| compound | space group | case | method | remark | result |
|---|---|---|---|---|---|
| cubic ordered Si0.25Ge0.75C | P-43m | (111) biaxial strain, ε = -1.5% | PBEsol | - | static dielectric constant 10.7 |
| cubic BaSrHfGeO6 | F-43m | - | HSEsol | - | calculated band gap 6.04 eV |
| monoclinic lanthanum niobate | P21 | - | PBE | doubtful: it includes the strain energy of another functional's geometry | formation energy -3.19 eV/atom |
| rhombohedral ordered Sc0.8In0.2N | R-3m | - | PET-MAD-S 1.6 (machine-learned potential) | - | shear modulus (Hill average) 143.8 GPa; Young's modulus (Hill average) 346.9 GPa; elastic constant C11 409.6 GPa; elastic constant C12 97.74 GPa; elastic constant C13 87.65 GPa; elastic constant C33 408.4 GPa |
| Mn5GeSi2 | Amm2 | - | PBE | - | lattice constant a 4.849 Å; lattice constant b 12.05 Å; lattice constant c 6.996 Å |
| TaWTe4 | - | 2D form, both in-plane lattice constants changed by -2% | revPBE | - | calculated band gap 0.00 eV |
| tetragonal ordered Hf0.5Zr0.5GeO4 | I-4 | (100) biaxial strain, ε = +2% | MACE-MPA-0 (machine-learned potential) | - | energy relative to the unstrained cell 9.236 meV/atom; mean in-plane stress, positive in tension 6.683 GPa |
| MgCdTe2 | P3m1 | +1.5% biaxial strain in the (0001) plane, other dimensions held | PBEsol | without LO-TO splitting | highest zone-center phonon frequency 235 cm-1 |